Computed values

germanium (Ge), substitutional copper atom (Cu_Ge), lowest-energy configuration for each charge state by HSE06 hybrid DFT (remark: the spin is unsure; it may have changed its form) => (-1/-2) charge transition level above the VBM at -1% strain under uniaxial stress along [110], most favorable defect orientation 0.318 eV
c-boron nitride, boron antisite on the nitrogen site (B_N), lowest-energy configuration for each charge state by HSE06 hybrid DFT (remark: the spin is unsure; it may have changed its form; not checked against measurements) => (0/-1) charge transition level above the VBM at -1% strain under uniaxial stress along [110], most favorable defect orientation 2.450 eV
silicon (Si), substitutional manganese atom (Mn_Si), lowest-energy configuration for each charge state by HSE06 hybrid DFT (remark: it may have changed its form) => (0/-1) charge transition level above the VBM at -1% strain under uniaxial stress along [110], most favorable defect orientation 0.532 eV, (0/-1) charge transition level above the VBM at +1% strain under uniaxial stress along [110], most favorable defect orientation 0.609 eV